r²SCAN+SOC gives the Ti2Nb2C3N (11-20) surface [R-3m, No. 166] (7.7-Å-thick slab) a DOS within ~0.2 eV of EF of 0.346 states/eV per atom.
OFR2 gives the CoGa2Al6 (1 1 0) surface [Immm, No. 71] (13.5-Å-thick slab) a DOS within ~0.2 eV of EF of 0.233 states/eV per atom.
HSE12s predicts that IrRh2Pt [R-3m, No. 166] has a DOS within ~0.2 eV of EF of 0.796 states/eV per atom and an average vF of 6.477 10⁵ m/s.
PBEsol predicts that the AlB2-type ZrB2 (10-11) surface (12.9-Å-thick slab) has a DOS within ~0.2 eV of EF of 0.222 states/eV per atom.
r2SCAN predicts that the MnCo8 (0 0 1) surface [I4/mmm, No. 139] (3.5-Å-thick slab) (remark: doubtful) has a DOS within ~0.2 eV of EF of 0.599 states/eV per atom.
HSE06 predicts that the (001) surface of Pd6Au5In [Immm] (12.5 Å film) has a DOS within ~0.2 eV of EF of 0.268 states/eV per atom.
PBEsol predicts that the NbFeNiGa (1 0 0) surface [I-4m2, No. 119] (3.8-Å-thick slab) has a DOS within ~0.2 eV of EF of 0.799 states/eV per atom.
HSE06 gives the Sc3PdGe3 (0 0 1) surface [C2/m, No. 12] (12.3-Å-thick slab) a DOS within ~0.2 eV of EF of 0.402 states/eV per atom.